Formula & Space group & Case & Functional & Remark & Result & experimental value \\
\hline
ordered BeTe0.6Se0.4 & C2 & - & HSE06 & - & calculated lowest direct bandgap 3.27 eV & - \\
Y7Ru2Te2 & Imm2 & (031) surface & r²SCAN & - & surface formation energy 0.86 J m-2 & - \\
CuPS & Pnma & - & HSE06 & - & calculated lowest direct bandgap 0.68 eV & - \\
Ta3Ni7 & C2/m & (102) surface, spin polarization neglected & r2SCAN+rVV10 & - & electron work function 4.65 eV & - \\
VFe6Ge & P4/mmm & - & r2SCAN+DMFT at 600 K with a fixed double counting & - & resistivity change with the assumed scattering rate scaled by 0.1 4 %; paramagnetic PF (DMFT, 600 K) 2.3 μW/(cm K²); paramagnetic DMFT electronic thermal conductivity at 600 K 9.2 W/(m K) & - \\
stannite Cu2CdSiTe4 & I-42m & (103) surface & r²SCAN & - & surface formation energy 0.41 J m-2 & - \\
BiInS3 & P21/m & temperature: 600, bands: hse06, carriers: electrons, doping: 19 & perturbation theory (r2SCAN) & - & optical dielectric constant (AMSET input) 9.0 & - \\
orthorhombic SrSnO3 & Pnma & - & r²SCAN & - & ρ 6.37 g/cc; E_compound − E_competing phases -39 meV per atom; cohesive energy 5.20 eV atom⁻¹ & density = 6.56 g/cm³ (orthorhombic, powder, X-ray density) \\
Mg2SnSiP4 & I-4 & - & full matrix elements in PBEsol, on HSE06's bands & - & electron mobility μe (full matrix elements) 280 cm²/(V s) & - \\
InPS4 & I-4 & - & B3LYP & without LO-TO splitting & highest phonon wavenumber at q = 0 (without LO–TO splitting) 529 cm⁻¹ & - \\
GeSe & R3m & - & r²SCAN & - & enthalpy of formation -0.17 eV atom⁻¹ & GeSe (Pnma): formation enthalpy = -50.3 kJ/mol, or -0.26066 eV/atom (298.15 K) \\
ScNbNi2Sn2 & I-42d & - & r2SCAN+rVV10 & - & cell volume per atom 18.0 Å^3/atom & - \\
tetragonal BaNi2As2 & I4/mmm & - & r2SCAN+rVV10 & - & ρ 6.80 g/cc; E_compound − E_competing phases -8 meV per atom; cohesive energy 4.39 eV atom⁻¹; density of states at the Fermi level 0.69 per eV per atom & - \\
CuAlTe2 & I-42d & temperature: 600, bands: hse06, doping: 19 & r2SCAN's bands fitted to HSE06's (with spin-orbit coupling) & - & HSE06+SOC band gap of the bands used (negative for band overlap) 2.05 eV & - \\
KTa2Se4 & Pm & - & GGA-PBEsol & - & cell volume per atom 24.9 Å^3/atom & - \\
Ca2LaZn & Cmcm & (011) surface & r2SCAN+rVV10 & - & surface formation energy 0.73 J m-2 & - \\